Computed values

| formula | space group | functional | result |
|---|---|---|---|
| InLa | #123 | r2SCAN | formation energy per atom -0.64 eV/atom |
| IrRh₂Hf | #123 | r2SCAN | real permittivity ε′ at 633 nm -7.1; imaginary part of the dielectric function at 633 nm 24 |
| ZnSc2GeO6 | R3 | r2SCAN + spin-orbit coupling | spin-orbit-induced spin splitting in the valence band 2 meV; spin splitting of the conduction band 0.00 meV |
| RuPuRbO₆ | #74 | r2SCAN+U | atomic volume 16.1 Å^3/atom |
| CrMn₂S₆ | #12 | r2SCAN+rVV10 | atomic volume 18.3 Å^3/atom |
| Sn₄RhNi | #123 | r2SCAN | average partial charge on nickel by Bader partitioning -0.54 e; average partial charge on rhodium by Bader partitioning -0.96 e; average partial charge on tin by Bader partitioning 0.38 e |
| Ba3YB9O18 | P63/m | r2SCAN shifted to the HSE06 gap | absorption threshold for vertical transitions at α = 1 μm⁻¹ 7.63 eV; calculated blueshift of the absorption onset from the bandgap 0.54 eV; absorption threshold for vertical transitions at α = 10 μm⁻¹ 8.31 eV; direct contribution to the absorption coefficient at 589 nm 0.00 per μm; ideal solar cell efficiency for a 0.5 μm thick absorber with direct absorption only 0.0 % |
| K3Ni2F7 | I4/mmm | HSE06 | calculated minimum vertical gap between the valence and conduction bands 6.32 eV |
| Ir₃Ca₂Ge₄ | #64 | r2SCAN | NN Ir–Ge separation 2.47 angstrom; NN Ca–Ge separation 3.01 angstrom |
| PtCs₃O₄ | #139 | r2SCAN | number of 5p electrons per cesium atom in filled states 5.9; DOS-weighted average of E − E_VBM over occupied Cs 5p states -7.85 eV; number of 5d electrons per platinum atom in filled states 7.4; DOS-weighted average of E − E_VBM over occupied Pt 5d states -4.40 eV; number of 2p electrons per oxygen atom in filled states 5.0; DOS-weighted average of E − E_VBM over occupied O 2p states -2.29 eV |
| SnPO3F | P21/c | HSE06 | calculated energy band gap 4.45 eV |
| SnHgSe | #160 | r2SCAN+rVV10 | DOS-weighted average of E − E_VBM over occupied Se 4p states -2.65 eV |
| Cu₂Na₂CsCl₆ | #2 | r2SCAN+rVV10 | NN Cu–Cl separation 2.20 angstrom; NN Na–Cl separation 2.74 angstrom; NN Cs–Cl separation 3.39 angstrom |
| Mg₅SrSb₄ | #164 | r2SCAN+rVV10 shifted to the HSE06 gap | refractive index extrapolated to infinite wavelength 3.16; high-frequency dielectric constant 9.97; refractive index n (λ = 589 nm) 3.94; zero-frequency electronic birefringence Δn(0) 0.095; birefringence (λ = 589 nm) 0.378; absorption threshold for vertical transitions at α = 1 μm⁻¹ 2.00 eV |
| Ag₅Ba₂Ge₃ | #115 | r2SCAN | optical reflectivity R at 450 nm 53 %; optical reflectivity R at 550 nm 58 %; optical reflectivity R at 633 nm 57 %; optical reflectivity R at 650 nm 56 % |
| CaAuCdIn | Cmc21 | r2SCAN | volume-normalized absorption cross section of a small nanosphere in water (400–700 nm) 14 μm²/μm³; volume-normalized absorption cross section of a small nanosphere in water (700–1350 nm) 5.5 μm²/μm³ |
| C10H13N5OS | C2 | r2SCAN+rVV10 | effective electron mass in the b direction 4.3 m0; conduction-band effective mass at 22° from [101̄] 7.8 m0; effective mass of electrons in the [101] direction 25 m0 |
| C₁₄H₁₀CdN₆Zn | #66 | HSE06 | calculated minimum vertical gap between the valence and conduction bands 5.20 eV; calculated fundamental gap including spin–orbit effects 5.20 eV |
| chlorobenzoic acid | #2 | r2SCAN+rVV10 | shear modulus 6.2 GPa; Young's modulus (Y) 16.2 GPa; Poisson's ratio 0.31; ρ 1.67 g/cc; bulk modulus B 12.4 GPa; A_U 5.2 |
| CaLiSb | #62 | r2SCAN | atomic volume 24.6 Å^3/atom |
| MnZr₆Sb₂ | #189 | r2SCAN | second-order elastic constant C11 193 GPa; second-order elastic constant C12 85.2 GPa; second-order elastic constant C13 76.7 GPa; second-order elastic constant C33 128 GPa; second-order elastic constant C44 76.1 GPa |
| Au₅YCa₄ | #123 | r2SCAN | wavelength of the reflectance dip 520 nm; reflectivity at the dip wavelength 31 % |
| AuCsCl₂ | #166 | HSE06 | calculated minimum vertical gap between the valence and conduction bands 5.44 eV; calculated fundamental gap including spin–orbit effects 4.73 eV; calculated direct gap E_g,dir with spin-orbit coupling included 5.15 eV |
| C₅H₁₂O₄ | #82 | r2SCAN + spin-orbit coupling | spin-orbit-induced spin splitting in the valence band 4 meV; spin splitting of the conduction band 0.00 meV |